Calculated properties

We ran DFT-HSE06 on a silicon-on-hafnium substitution (SiHf) in HfO4Zr (Pc) (total magnetic moment 0 μB for q = 0 and 1 μB for q = -1, metastable configuration at q = -1) (remark: it has rearranged away from the named sites; such values missed their lab check) and found that its relaxation energy in charge state 0, from the equilibrium geometry of charge state -1 is 1.08 eV, its electron–phonon coupling strength (Huang–Rhys factor) in charge state 0, from the geometry of charge state -1 is 25, its 1D effective phonon energy ħΩ, charge 0, 0/-1 CCD is 38 meV and its 1D effective phonon energy ħΩ, charge -1, 0/-1 CCD is 36 meV.
We ran DD-RSH-CAM on a boron-on-lanthanum substitution (BLa) in rhombohedral AlLaO3 (R-3c) (remark: a lower state may be missing) and found that its maximum stable charge state, q_max is 1 e.
We ran HISS on a zinc-on-gallium substitution next to a vacancy on the arsenic sublattice (ZnGa–VAs) in zincblende AsGa (total magnetization (μB): 1 for q = -1, 0 for q = -2) (remark: one charge is never the lowest (negative U)) and found that its ΔQ in the one-dimensional configuration coordinate diagram (-1/-2) is 9.67 amu^½ Å and its largest atomic displacement between the -1 and -2 charge states is 0.92 Å.
We ran ωB97X-D3(BJ) on the product complex of the gas-phase ligand exchange Pt(acac)2 + AlI3 → Pt(acac)I + Al(acac)I2 (singlet; acac: acetylacetonate) and found that its entropy relative to the separated reactants at 298 K and 1 bar is -170.6 J/(mol K), its r_Pt–I (extra reactant–reactant bond) is 2.56 Å, its Pt–I Mayer BO (additional inter-reactant bond) is 0.62 and its sum of Hirshfeld charges on the atoms of the first reactant is 0.05 e.
We ran detailed balance with unit sticking on RPBE//rev-vdW-DF2 on AlCpI2 adsorbed on Al-terminated D023-ZrAl3(110) (remark: the same calculation in rev-vdW-DF2 missed its lab check on binding energies; some starts fell apart, so it may be short-lived) and found that its log10 k_des (s⁻¹) at 200 °C is 6.8, its log10 k_des (s⁻¹) at 300 °C is 8.6 and its log10 k_des (s⁻¹) at 400 °C is 9.9.
We ran DFT-HSE06 on Sn_Ga with added F near the a-HfO2/a-InGaZnO4 interface (6.2 Å into the a-InGaZnO4 from interface 1) (remark: one site in one model; shallow levels aren't counted) and found that its stable charge state across the a-InGaZnO4 band gap is 0.00 e.
When the band of the rock of CH3 bonded to Al and Rh (the higher in wavenumber of 2 such; one mode per cell) at the reacting site before the step Cl* + AlMe2* → AlMe2Cl (earlier: AlMe2Cl monomer dissociates at its bond to Cl) on bare Rh(111) (1.0 nm² cell) is calculated with DFT-PBEsol (remark: such values missed their lab check in r2SCAN+rVV10), the harmonic vibrational frequency is 695 cm-1.
When layered hexagonal phase of AlN containing magnesium at 16.7% and tin at 16.7% of the cation sites, constrained to stay flat (fully relaxed, single Al32Mg8Sn8N48 SQS) is calculated with r2SCAN+rVV10, the mean Bader net atomic charge on aluminum is 2.52 e, the mean Bader net atomic charge on magnesium is 1.71 e, the mean Bader net atomic charge on tin is 2.15 e and the mean Bader net atomic charge on nitrogen is -2.32 e.
We ran DD-r2SCAN on a beryllium-on-aluminum substitution next to a zirconium-on-aluminum substitution (BeAl–ZrAl) in 2H-AlN (most stable geometry for each charge state) (remark: not checked against measurements) and found that its minimum principal component of the elastic dipole tensor, charge state +1, Fermi level at the valence band maximum (positive for expansion) is 6.4 eV, its middle principal elastic dipole moment at charge +1, Fermi level at VBM (sign convention: positive expands the crystal) is 6.8 eV and its most positive principal value of the elastic dipole tensor for charge state +1, Fermi level pinned at the VBM (positive for an expansive defect) is 14.3 eV.
We ran DFT-HSE06 on interstitial H near the interface of SiO2 on relaxed Si0.75Ge0.25(001) (0.2 Å into the Si0.75Ge0.25 from interface 1, 2 Si neighbours at charge +1, 1 Si at charge -1) (remark: one site in one model; its depth differs with its charge; this method missed its lab check) and found that its thermodynamic charge transition level ε(+1/-1) referenced to the Si0.75Ge0.25 valence band maximum is 0.68 eV, its energy from the +1/-1 defect transition level up to the Si0.75Ge0.25 CBM is 0.33 eV, its Fermi level above the amorphous SiO2 VBM at which charge states +1 and -1 have equal formation energy is 4.83 eV and its trap depth below the conduction band of amorphous SiO2, +1/-1 transition is 2.64 eV.
When a single Ag adatom on the Au(111) surface is calculated with r2SCAN+rVV10, the nearest Au neighbor distance in the transition-state geometry of the most favorable hop is 2.65 Å, the perpendicular height at the transition state for the most favourable hop, referenced to the clean surface's highest atom is 2.04 Å, the Bader charge at the transition state of the lowest-barrier hop is 0.26 e and the Hirshfeld spin moment (absolute value) of the diffusing adatom at the top of the lowest hopping barrier is 0.00 μ_B.
When the band of the N-H stretch of weakly hydrogen-bonded NH bonded to Ru and Si (one mode per cell) at the reacting site after the step N-H* + RuCp2 → N-Ru(C5H5)* + CpH on β-Si3N4(0001) with surface densities of 6.0 nm⁻² for NH2 and 6.0 nm⁻² for NH (simulation cell of 1.5 nm²) is calculated with rev-vdW-DF2 (remark: such values missed their lab check in r2SCAN+rVV10; the product may have lower forms), the harmonic vibrational frequency is 3420 cm-1.
We ran r2SCAN+rVV10 on a supported Pd_4 cluster on 1L SnS2 (1T polytype) (most stable structure located, not reacted with the substrate) (remark: this method missed its lab check; rests on an intact structure that is metastable against reacting with the surface; the flat form isn't level) and found that its energy gain per atom on clustering of isolated adatoms (positive if clustering is favorable) is -0.27 eV, its dissociation energy for loss of one atom as an isolated adatom is -0.18 eV, its Eb = (E_slab + n E_atom − E_cluster/slab)/n is 3.32 eV and its reaction energy for dissociation into adsorbed fragments of 2 and 2 atoms is 0.18 eV.
When hydrogen at an interstitial site (H_i) in sphalerite SeZn (total magnetization (μB): 0 for q = +1, 1 for q = 0) is calculated with HISS (remark: a lower electronic state was found; one charge is never the lowest (negative U); one vibration describes it poorly; from an extrapolated curve; such values missed their lab check), the electron–phonon coupling strength (Huang–Rhys factor) in charge state 0, from the geometry of charge state +1 is 48.
When Se on Si's site next to interstitial H in diamond cubic Si (Fd-3m) (charge 0, spin 1/2, about C3v symmetry) is calculated with DFT-HSE06 (remark: the cell is far too small for this state), the combined contribution of all hydrogen atoms to the net spin magnetisation is 0.00 electrons, the combined contribution of all selenium atoms to the net spin magnetisation is 0.04 electrons and the combined contribution of all silicon atoms to the net spin magnetisation is 0.95 electrons.
We ran DD-PBE0 on HSE06 geometries on a manganese-on-titanium substitution (MnTi) in rutile (O2Ti) (charge 0, spin 3/2, about D2h symmetry, nucleus: Mn with 6 O at 1.90 to 1.93 Å, part of the defect and with the most spin) (remark: not checked against measurements) and found that its CQ(⁵⁵Mn) is 14.3 MHz.
When an ordered monolayer of the alcohol C18H38O (R-OH → RO* + H*, R = octadecyl, H* on a surface anion) on bare GaN(10-10) (2.43 molecules per nm², 2 per cell) is calculated with r2SCAN+rVV10 on rev-vdW-DF2 geometries (remark: this kind of calculation missed its lab check; such changes were mostly too negative), the work function change upon coating (vacuum level shift, no band bending) is -0.21 eV.
We ran DFT-r2SCAN on tetragonal O2Si (P41212) (α-cristobalite, shear on (011) along [100], other stresses relaxed) (remark: this method missed its lab check; in r2SCAN an instability sets in before the peak) and found that its theoretical strength in shear τth (first local maximum of the Cauchy stress) is 18.0 GPa and its ratio of ideal shear strength to shear modulus is 0.507.
We ran r2SCAN-D4//ωB97X-D3(BJ) on the gas-phase protolysis Rh(C2H4)2Cp + PH3 → Rh(C2H4)2(PH2) + CpH (remark: the same calculation in ωB97M-V missed its lab check on activation energies) and found that its ΔH‡ (298 K, singlet path, vs. separated reactants) is 108.3 kJ mol⁻¹.
When an O atom (bonded to 3 Ga; 2.55 Å from the defect) at an O vacancy holding one H (charge -1; as H on metal; the missing O was bonded to 3 Ga; nearest metals Ga at 2.0 Å, Ga at 2.0 Å, Ga at 2.6 Å, Ga at 2.7 Å and Ga at 3.0 Å) in amorphous Ga2O3 is calculated with DFT-r2SCAN (remark: not checked against measurements; a learned potential made the glass; metals trap two of the electrons; without the cell's charged background, about 0.2 eV higher per unit of positive charge; with the core hole its sign may differ), the initial-state O 1s core-level binding energy shift relative to the O average in the defect-free film is -0.30 eV and the initial-state ΔBE(O 1s) vs. the same atom without the defect is -0.13 eV.
We ran RPBE on r2SCAN geometries on interstitial Be in ZrB2 (P6/mmm) (remark: not checked against measurements; may not be converged with the cell's size; it pushes an atom of B off its site) and found that its E_sol(Be) vs. bulk Be is 5.55 eV.
We ran PBE0-D3(BJ)//ωB97X-D3(BJ) on the gas-phase dissociative ionization e⁻ + Mg(EtCp)F → MgF⁺ + EtCp + 2 e⁻ (remark: not checked against measurements) and found that its minimum energy thermochemically required for the reaction at 0 K is 11.31 eV.
When rupture of the silicon–carbon bond of the low-k organosilicate model compound Si(OH)3-CH3 by the HF2⁻ anion in an aqueous medium (no further explicit waters, etchant at 1 mol/L, associative path) is calculated with ωB97M-V/C-PCM//B3LYP-D4 (remark: this method missed its lab check; with so few waters the separated reactants lie too high, so the etchant seems too reactive), the G_rel of the reactant complex (RC) at 25 °C, with the infinitely separated reactants set to zero is -4.5 kJ mol⁻¹, the G_rel of the 1st TS (forming Si–F bond, 25 °C, zero at separated reactants) is 57.5 kJ mol⁻¹, the free energy of the adduct intermediate relative to the isolated reactants at 25 °C is 29.0 kJ mol⁻¹, the relative free energy of TS2 at 25 °C (Si-C cleavage and H transfer, separated reactants taken as zero) is 141.4 kJ mol⁻¹ and the relative free energy of the product complex (PC) at 25 °C, with the sum of the isolated reactants set to zero is -108.5 kJ mol⁻¹.
When the aqueous cleavage of the Si-N bond of Si(NH2)2F-N(SiH3)2 (a cluster model of silicon nitride) by H3PO4 with H3O⁺ (3 further explicit waters, etchant at 1 mol/L, its parts already together, associative path) is calculated with ωB97M-V/SMD//B3LYP-D4 (remark: this method missed its lab check; probably overstates the barrier, as another protonated group would leave first; ωB97M-V's Si-N barriers are far below those from measured etch rates), the ΔE‡_elec(gas) contribution to ΔG‡ (25 °C) is 90.5 kJ mol⁻¹, the implicit solvation contribution to the free energy barrier at 25 °C is -55.3 kJ mol⁻¹, the zero-point energy contribution to the Gibbs free energy of activation at 25 °C is -8.4 kJ mol⁻¹, the ΔH_therm contribution to ΔG‡(25 °C) is -5.3 kJ mol⁻¹ and the -TΔS term in the Gibbs free energy barrier at 25 °C is 11.0 kJ mol⁻¹.
We ran RPBE on one Bi adatom at the A step of Zn(0001), the step with a square microfacet (remark: the same calculation in r2SCAN+rVV10 missed its lab check on metal adatoms) and found that its E_ads(step foot) relative to the gas-phase atom (negative = exothermic) is -2.459 eV.
We ran ωB97M-V/SMD//B3LYP-D4 on the reaction Br2 + AlCl2(AsH2)(H2O) → AsH2Br + AlBrCl2(H2O) in aqueous solution (1 mol dm⁻³ in pure water, undissociated forms, no explicit solvent) (remark: checked against only a few measurements) and found that its reaction free energy at 25 °C is -250.9 kJ mol⁻¹ and its electronic energy of reaction is -249.6 kJ mol⁻¹.
We ran ωB97M-V/SMD//B3LYP-D4 on the second transition state in the aqueous cleavage of the Si-Si bond of Si(OH)3-Si(SiH3)(GeH3)2 (a cluster model of SiGe) by HF (3 further explicit waters, etchant at 1 mol/L, associative path; at this point: Si-Si breaks) and found that its Si–Si(leaving group) Wiberg bond index is 0.26, its IAO net charge q(Si) of the central atom is 1.90 e and its charge of the departing Si atom in the intrinsic atomic orbital basis is -0.45 e.
We ran r2SCAN ΔSCF on HSE06 geometries on a Si atom (bonded to 3 O at 1.61 to 1.62 Å and 1 Cl at 2.00 Å; bonded to the added Cl; 5.6 Å into the amorphous SiO2 from the other interface) at a Si dangling bond (backed by three O) with added Cl (charge 0; 5.7 Å into the amorphous SiO2 from the interface) in a stack of crystalline Si(001) with a nitrided SiO2 overlayer (remark: atoms' shifts narrowly missed their lab check; one small model of the interface; the frozen core made Si's shifts 12% too large in test molecules) and found that its Si 2p BE shift vs. the same atom without the defect is 0.75 eV.
We ran r2SCAN+rVV10 on a 2-atom Rh cluster on bare Si0.5Ge0.5(100), with buckled dimers (p(2×2)) (lowest form found, including any reaction with the surface) (remark: an atom lies within the surface; the lowest form lies wholly beneath the top layer; it reacts with the surface, and a lower structure may well be missing) and found that its Q_Bader of the cluster is -2.09 e, its net spin magnetization of the cluster by Hirshfeld partitioning is 0.3 μ_B and its cluster–support adhesion energy, E_adh (gas-phase cluster fixed in the adsorbed geometry as reference, positive for binding) is 10.39 eV.
We ran r2SCAN+rVV10 on the etch step CH3Cl(g) → CH3 (on 1 Ge) + Cl (on 1 Ge) (CH3Cl breaking its C-Cl bond) on bare Ge(111), with adatoms and rest atoms (2×2) (in-plane cell area of 1.66 nm²) and found that its change in zero-point energy from the adsorbed reactant to the transition state is -0.03 eV, its zero-point vibrational energy (ZPVE) contribution to the transition state energy relative to isolated reactants is -0.02 eV, its ZPE correction to the reactant adsorption energy is 0.02 eV and its ZPE correction to the reaction energy (separated reactants → product) is -0.02 eV.
We ran r2SCAN+rVV10 on (0001)-oriented wurtzite AlN between shorted (001)-oriented silver electrodes (monodomain ferroelectric 8 cation layers thick, fcc Ag constrained to its in-plane lattice, abrupt interfaces) (remark: this method missed its lab check; the electrode is strained by up to 7.0%; an electrode reconstructed; includes any change in the interface's bonding) and found that its change in electron barrier height on polarisation reversal (pointing away from the electrode minus towards it) is 1.50 eV and its effective interfacial screening length is 0.052 Å.
When Ti-N bond breaking by aqueous HBr etchant on surface-oxidized Ti nitride (surface cluster model Ti(OH)3-NHTi(OH)3) (via initial addition of the incoming ligand to the metal, 1 M etchant as a preformed complex, 3 added explicit waters) is calculated with LC-ωPBE-D3(BJ)/SMD//B3LYP-D4 (remark: this method missed its lab check; rough, as its top isn't a saddle; the metal has fewer neighbors than in many solids, so may react far more easily than its film; the metal may hold too few waters; ωB97M-V's barriers on metals are below measured ones; forms with a further bridge, which can be much lower, were left out), the Gibbs free energy of activation ΔG‡ at 25 °C for the greatest climb from the reactants or any previously reached minimum is 30.6 kJ mol⁻¹ and the log10 of the Eyring rate constant per bond (s⁻¹) at 25 °C and 1 M preassociated etchant is 7.4.